Simulation summary

1. Ba7O2H7Cl3 [R3m]: an optimally tuned hybrid (PBE-based, with a spin-orbit correction) theoretical Eg^dir − Eg (optimally tuned hybrid) 1.08 eV
2. HgSe [P4/nmm]: DFT-PBE mass density 8.09 g cm⁻³, formation energy ΔEcp relative to the most competing phases 212 meV per atom, cohesive energy per atom 1.40 eV atom⁻¹, D(EF) 0.03 per eV per atom; vs lab value: HgSe (F-43m): cohesive energy 344 kJ/mol (heats of formation); HgSe (tiemannite, F-43m): density 8.24 g/cm³ (calculated from X-ray cell)
3. LuMn2P2 [I4/mmm]: DFT-r2SCAN mass density 8.15 g cm⁻³, formation energy ΔEcp relative to the most competing phases 163 meV per atom, cohesive energy per atom 4.40 eV atom⁻¹, D(EF) 0.39 per eV per atom
4. Ni9Sn [P4/mmm]: DFT-r2SCAN (remark: the magnetic order is undecided) net magnetization 0.49 μ_B/atom
5. TlInCl2 [P21]: r2SCAN+rVV10 volume per atom 29.8 Å3/atom
6. Hf2Pd2Hg [P4/mbm]: DFT-r2SCAN heat of formation -0.56 eV atom⁻¹
7. SrPd2Zn2 [I4/mmm]: r2SCAN+rVV10 heat of formation -0.54 eV atom⁻¹
8. Nb2Co2AlSb [I-42d]: DFT-PBE volume per atom 16.8 Å3/atom
9. MgOsSi [Pnma], (001) surface: DFT-r2SCAN work function φ 4.00 eV
10. NbSbO4 [Pnc2]: r2SCAN+U theoretical lowest direct bandgap 2.93 eV; vs lab value: NbSbO4 (Pna21): band gap 3.12 eV (powder)
11. RbCeAuSe3 [Cmcm]: r2SCAN+rVV10 volume per atom 28.2 Å3/atom
12. Na3VOS3 [Cmc21]: DFT-PBE heat of formation -1.39 eV atom⁻¹